First-principles data

According to PBEsol, Ba2ZrTiO6 (Amm2, no. 38) (+2% biaxial strain in the (001) plane) has an electron effective mass m* of 1.59 m₀.
According to GFN1-xTB (tight binding), ZrSi5C6 (P3m1, no. 156) has an electron effective mass m* of 2.39 m₀.
At the PBE level, Sr2HfSnO6 (Fm-3m, no. 225) shows an electron effective mass m* of 0.34 m₀.
At the vdW-DF-cx level, HfZrO4 (Pmmn) shows an electron effective mass m* of 0.91 m₀.
At the RPBE level, ZrGeO4 (I-4m2, no. 119) shows an electron effective mass m* of 0.65 m₀.
According to PBE+D3(BJ), W3MoS4Se4 (P3m1, no. 156) (+2.4% uniaxial strain along [1-100], other dimensions held) (remark: doubtful) has an electron effective mass m* of 0.65 m₀.
At the PBEsol level, Cs2AgBiBr6 (Fm-3m, no. 225) shows an electron effective mass m* of 0.28 m₀.
At the r2SCAN level, Ga3AlIn2N6 (P31m, no. 157) (+1.5% uniaxial strain along [1-100]) shows an electron effective mass m* of 0.16 m₀.
At the PBEsol level, YLuO3 (P3m1) (remark: doubtful) shows an electron effective mass m* of 0.47 m₀.
According to PBEsol, TiSnO4 (Pnc2, no. 30) has an electron effective mass m* of 1.00 m₀.
According to LDA, Ca2H3PO6 (P-62m) (+1.2% uniaxial strain along [0001]) has an electron effective mass m* of 0.47 m₀.
At the r2SCAN level, Sn2Ge2SeTe3 (Cm, no. 8) (+0.75% uniaxial strain along [001]) (remark: doubtful) shows an electron effective mass m* of 0.19 m₀.
At the PBEsol level, Li5PS4Cl2 (Amm2) (+1% biaxial strain in the (001) plane) shows an electron effective mass m* of 1.25 m₀.
At the PBE+D3(BJ)-ATM level, InGaAl2N4 (P-6m2, no. 187) (at 4 GPa) shows an electron effective mass m* of 0.18 m₀.
At the r2SCAN level, HfZrSn2Se8 (C2, no. 5) (-3% biaxial strain in the (010) plane) shows an electron effective mass m* of 0.55 m₀.
At the PBEsol level, CdHgZnTe3 (Imm2, no. 44) (-3% biaxial strain in the (001) plane) (remark: doubtful: the gap is so narrow that the bands may be inverted) shows an electron effective mass m* of 0.03 m₀.
At the PBE level, Zn2HfPbO6 (R3, no. 146) shows an electron effective mass m* of 0.27 m₀.
At the PBE level, Ba2ZrSnO6 (P4/mmm, no. 123) shows an electron effective mass m* of 0.30 m₀.
According to PBE, Ga2B3N3P2 (Cm, no. 8) (at 15 GPa) has an electron effective mass m* of 0.42 m₀.
At the r²SCAN+D3(BJ) level, SiO2 (P6222, no. 180) (-0.75% uniaxial strain along [1-100]) shows an electron effective mass m* of 0.53 m₀. Experimentally, SiO2 (amorphous) has an electron mass of 0.5 m_e (film, tunnelling effective mass, thermally grown thin oxide, Fowler-Nordheim tunnelling).
At the r2SCAN level, ScPb2NbO6 (Pmm2, no. 25) (+1.6% uniaxial strain along [010], other dimensions held) (remark: doubtful) shows an electron effective mass m* of 1.05 m₀.
At the LDA level, Mg2CdZnO4 (P4/mmm, no. 123) (remark: doubtful: the gap is so narrow that the bands may be inverted) shows an electron effective mass m* of 0.22 m₀.
According to GLLB-SC, Mg2GeSiN4 (P21, no. 4) (+1% biaxial strain in the (010) plane) has an electron effective mass m* of 0.33 m₀.
At the PBE+D3(BJ) level, SnPtS4 (P3m1, no. 156) shows an electron effective mass m* of 0.55 m₀.
According to PBE, In3AlO6 (R3) has an electron effective mass m* of 0.18 m₀.
According to PBE, PbZrO3 (Amm2, no. 38) (+2% biaxial strain in the (001) plane) has an electron effective mass m* of 0.36 m₀.
At the LDA level, ordered Sc0.25Al0.75N (P3m1, no. 156) (at 8 GPa) shows an electron effective mass m* of 0.88 m₀.
At the PBEsol+U level, ordered Mg0.8Zn0.2O (I4/m, no. 87) shows an electron effective mass m* of 0.33 m₀.
At the r2SCAN level, Na2TaNbO6 (P4/m, no. 83) (+3% biaxial strain in the (001) plane) shows an electron effective mass m* of 0.45 m₀.
According to PBE, κ-Al2O3 has an electron effective mass m* of 0.37 m₀.
At the PBEsol level, InGaAlN3 (P3m1, no. 156) shows an electron effective mass m* of 0.13 m₀.
At the r2SCAN level, TiGeSiO6 (P2) (remark: doubtful) shows an electron effective mass m* of 3.22 m₀.